Simulation summary

At the r2SCAN+rVV10//rev-vdW-DF2 level, Ru(Me-amd)2(CO)2 adsorbed on Ru(0001) precovered with 4.4 C2H5 per nm² (1.59 nm² cell, Me-amd: N,N'-dimethylacetamidinate) (remark: the same calculation in rev-vdW-DF2 missed its lab check on clean surfaces; the layer rearranges into a higher form than its reference, and a lower one may exist; the search may have missed a lower arrangement of the layer; it binds differently on the clean surface) shows a weakening of adsorption relative to the clean surface (positive if weaker) of 2.98 eV.